## (100) BaAl4S7 surface (space group Pmn2_1), top layer half a plane of BaS, then AlS2
r2SCAN meta-GGA results
γ_surf: 0.7 J m⁻²

## goethite (FeO(OH)) (space group Pnma), (100) surface, ending in O over H
r2SCAN+U results
γ_surf: 0.7 J m⁻²
experiment: FeO(OH) (lepidocrocite (γ), Cmcm): mean surface energy = 0.62 J/m² (surface enthalpy, unhydrated surface)

## WMo (space group Fd-3m), (100) surface, ending in half a plane of WMo over WMo
r2SCAN meta-GGA results
γ_surf: 3.9 J m⁻²

## (110) BaLa2PdO5 surface (space group P4/mbm), top layer half a plane of Ba2O2, then La
r2SCAN meta-GGA results
γ_surf: 1.3 J m⁻²

## (10-1) Ca2Al2SiO7 surface (space group P2_1), top layer O, then AlO
r2SCAN meta-GGA results
γ_surf: 1.2 J m⁻²

## Ca2MgSi2O7 (space group P21/c), (100) surface, ending in half a plane of O over Ca
r2SCAN meta-GGA results
γ_surf: 0.9 J m⁻²

## (112) Mn2RuSn surface (space group I-4m2), top layer Mn2RuSn, then Mn2RuSn
r2SCAN meta-GGA results
γ_surf: 1.3 J m⁻²

## Na2ZnCl4 (space group Pnma), (010) surface, ending in half a plane of Na over Cl
r2SCAN meta-GGA results
γ_surf: 0.3 J m⁻²

## (11-21) Mo2C surface (space group P-31m), top layer half a plane of C, then 3 Mo
r2SCAN meta-GGA results
γ_surf: 2.5 J m⁻²

## (010) ordered Cd0.5Zn0.5Se surface (space group Cm), top layer CdZnSe2, then CdZnSe2
r2SCAN+rVV10 results
γ_surf: 0.5 J m⁻²

## (110) Sr2YbReO6 surface (space group Fm-3m), top layer 2 O, then Sr2YbReO2
r2SCAN meta-GGA results
γ_surf: 1.2 J m⁻²

## (103) ScRh2Si2 surface (space group I4/mmm), top layer Rh, then Si
r2SCAN meta-GGA results
γ_surf: 1.8 J m⁻²

## (021) mullite-type Bi2Al4O9 surface, top layer O, then AlO
r2SCAN meta-GGA results
γ_surf: 1.3 J m⁻²

## (0001) hexagonal close-packed Re surface, top layer Re, then Re
r2SCAN meta-GGA results
γ_surf: 2.8 J m⁻²

## BaZnSiO4 (space group P63), (11-20) surface, ending in half a plane of Ba over O
r2SCAN meta-GGA results
γ_surf: 1.0 J m⁻²

## (10-10) LaMgGa surface (space group P-62m), top layer La, then Ga
r2SCAN meta-GGA results
γ_surf: 1.1 J m⁻²

## (100) Hf3N4 surface (space group C2/m), top layer half a plane of Hf, then N
r2SCAN meta-GGA results
γ_surf: 1.9 J m⁻²

## (201) Y2CoB10 surface (space group Pbam), top layer 2 B, then B
r2SCAN meta-GGA results
γ_surf: 1.9 J m⁻²

## Cd4Te3Se (space group R3m), (11-20) surface, ending in Cd4Te3Se over Cd4Te3Se
r2SCAN+rVV10 results
γ_surf: 0.4 J m⁻²

## AgCr2Te4 (space group Fd-3m), (111) surface, ending in half a plane of Cr over Ag
r2SCAN+rVV10 results
γ_surf: 0.7 J m⁻²

## (102) PrZnSbO surface (space group P4/nmm), top layer ZnO, then Sb
r2SCAN meta-GGA results
γ_surf: 0.6 J m⁻²

## (112) TiIrPtAl surface (space group I-4m2), top layer TiIrPtAl, then TiIrPtAl
r2SCAN meta-GGA results
γ_surf: 1.8 J m⁻²

## 9R-BaRuO3 (space group R-3m), (10-11) surface, ending in half a plane of BaO over Ba
r2SCAN meta-GGA results
γ_surf: 0.8 J m⁻²

## (112) LaIr2B2C surface (space group I4/mmm), top layer B, then LaIr2C
r2SCAN meta-GGA results
γ_surf: 1.6 J m⁻²